| formula | symmetry | system | method | remark | result |
|---|---|---|---|---|---|
| amorphous HfO2 with 6.7 OH groups/nm² | - | N atom (bonded to 2 C and Sn, and to Hf of the surface) of intact adsorbed Sn(NMe2)4, surface concentration Γ = 0.84 nm⁻² | r²SCAN on r²SCAN+rVV10 geometries | one small patch, and a learned potential made the glass; at best metastable, as a reacted form is lower; a bond of the surface opens | Bader charge of N (ground state) -1.25 e; Bader charge of N (with the core hole, counting its charge) -1.19 e; adsorbate's gain of Bader electrons with the core hole (which overstates the charge transfer) 0.17 |
| amorphous Si3N4 with 4.3 NH2 and 4.3 NH per nm² | - | (ethylcyclopentadienyl)(pyrrolyl)ruthenium adsorbed on a full inhibitor layer of acetylacetone (enol) (bound by Hacac + NH2* → C5H7O2* + NH3; 3.4 per nm²), less one molecule per cell,, 1.16 nm² cell, gas at 10 Pa | transition-state theory on optB88-vdW//r²SCAN+rVV10 | not checked against measurements; one patch of a glass that a learned potential made; the slab has a lower form; with estimated vibrations | log10 of the equilibrium fractional coverage by the intact molecule, ignoring reactions (250 °C) -4.5 |
| B4 zinc oxide | - | substitutional nitrogen on the oxygen site (NO), lowest-energy configuration for each charge state | r²SCAN | not checked against measurements | lowest principal value of the elastic dipole (positive if it expands the crystal) (charge -1, Fermi level at the valence band top) -0.2 eV; middle principal value of the elastic dipole (positive if it expands the crystal) (charge -1, Fermi level at the valence band top) -0.2 eV; highest principal value of the elastic dipole (positive if it expands the crystal) (charge -1, Fermi level at the valence band top) 0.7 eV |
| bare Ru(0001) | - | reaction C4H10N* + H2O → BuNH2 + OH* at a full inhibitor layer of butylamine (bound by BuNH2 → C4H10N* + ½ H2; 2.5 per nm²), 1.57 nm² cell, gas at 10 Pa | transition-state theory on optB88-vdW//r²SCAN+rVV10 | r2SCAN+rVV10 missed its lab check on layers' densities and losses | Arrhenius activation energy of desorption of the gaseous product (250 °C) 1.21 eV; log10 of the rate constant of desorption of the gaseous product in s⁻¹ (250 °C) 6.1 |
| TiCl on Al-terminated gamma-TiAl(110) | - | - | rev-vdW-DF2 | - | shortest bond from adsorbate Ti to surface Ti 2.62 Å; shortest bond from adsorbate Ti to surface Al 2.78 Å; Ti-Cl bond length within the adsorbate 2.23 Å |
| hydroxylated hexagonal La2O3(0001), with 10.0 OH per nm² | - | surface O atom (bonded to H and 2 La; accepting an H bond from O; level with the surface's top heavy atom) | r²SCAN on r²SCAN+rVV10 geometries | one of several forms of this termination; the surface is metastable, as it has a lower form; a little less sure, as it converged slowly | Bader charge of O (with the core hole, counting its charge) -0.82 e |
| a-InGaO (In:Ga = 3:1) | - | In atom (bonded to 6 O; 2.47 Å from the defect) at interstitial H (charge -1; as a hydroxyl; nearest metals Ga at 2.5 Å, Ga at 2.5 Å, In at 2.5 Å, In at 2.6 Å and In at 2.7 Å) | r²SCAN | not checked against measurements; a learned potential made the glass; metals trap two of the electrons, and in HSE06 such forms are almost never as stable as charge +1; without the cell's charged background, about 0.2 eV higher per unit of positive charge; with the core hole its sign may differ | initial-state In 1s binding-energy shift (relative to its element's mean in the defect-free film) 0.03 eV; initial-state In 1s binding-energy shift (relative to the same atom without the defect) 0.05 eV |
| InP (indium phosphide) | #216 | coherent twin boundary on (111), rotation twin, 2% biaxial tensile strain in the plane, repeat distance 34 Å | TASK on r²SCAN geometries | not checked against measurements | calculated band gap without the fault 1.482 eV |
| amorphous In-Zn oxide (In:Zn = 1:2) | - | O atom (bonded to 2 In and 2 Zn; 2.92 Å from the defect) at an O vacancy holding two H (charge +2; as one H on metal and a hydroxyl; the missing O was bonded to 2 In and 2 Zn; nearest metals Zn at 2.0 Å, In at 2.1 Å, In at 2.6 Å, Zn at 3.0 Å and Zn at 3.0 Å) | LAK on r²SCAN geometries | such values missed their lab check; a learned potential made the glass | quadrupole coupling C_Q of ¹⁷O -0.89 MHz |
| α-gallium nitride | - | sodium diffusing interstitially, path: the lowest for long-range travel along one line, charge +1 | HSE | not checked against measurements | migration barrier 2.47 eV; migration volume (positive if pressure raises the barrier) 4.7 Å³; slope of the migration barrier with tensile biaxial strain in the (001) plane -206 meV/%; slope of the migration barrier with tensile strain under uniaxial stress along [100] -70 meV/% |
| the gas-phase dissociative electron attachment e⁻ + phenol → C6H5O⁻ (SMILES Oc1[c]cccc1) + H | - | - | PBE0-D3(BJ)//ωB97X-D3(BJ) | not checked against measurements | thermochemical threshold energy at 0 K 3.14 eV |
| pristine W(110) | - | inhibitor layer of ethanethiol (bound by EtSH → C2H5S* + ½ H2), 1.48 nm² surface unit cell | rev-vdW-DF2//r²SCAN+rVV10 | r2SCAN+rVV10 missed its lab check on layers' densities and losses | reaction energy per added molecule (from 0 to 0.7 per nm²) -2.48 eV; reaction energy per added molecule (from 0.7 to 1.3 per nm²) -2.49 eV; reaction energy per added molecule (from 1.3 to 2 per nm²) -2.42 eV; reaction energy per added molecule (from 2 to 2.7 per nm²) -2.45 eV; reaction energy per added molecule (from 2.7 to 4 per nm²) -2.35 eV; reaction energy per added molecule (from 4 to 4.7 per nm²) -2.19 eV |
| Cr(CO)6 on an otherwise clean Rh(111) surface | - | coverage 1.01 per nm², reacted: split into CrC4O4 (on Rh) and 2 × CO (on Rh), 2 Cr-C bonds opened | rev-vdW-DF2 | the same calculation in r2SCAN+rVV10 missed its lab check; other products may be lower | reactive adsorption energy from the gas (negative if exothermic) -3.86 eV |
| free-standing phosphorene monolayer with Si at one P site | - | - | HSE | depends on the cell's size; such values missed their lab check | transition level above valence band (+1/0) -0.24 eV; transition level below conduction band (+1/0) 1.84 eV; transition level relative to the vacuum level (+1/0) -5.70 eV |
| wurtzite BeO with Zn on 33.3% of the cation sites | - | stress-free, one quasi-random Be32Zn16O48 cell, single domain | r²SCAN+rVV10 | - | clamped-ion piezoelectric constant e33 -0.60 C/m²; internal-strain part of the piezoelectric constant e33 1.28 C/m²; clamped-ion elastic constant C33 439 GPa |
| amorphous In-Ga-Zn oxide (In:Ga:Zn = 1:3:6) | - | Zn atom (bonded to 4 O at 1.93 to 2.22 Å), defect-free, quenched sample 4 | HSE06 on r²SCAN geometries | such values missed their lab check; a learned potential made the glass | quadrupole coupling C_Q of ⁶⁷Zn 37.1 MHz |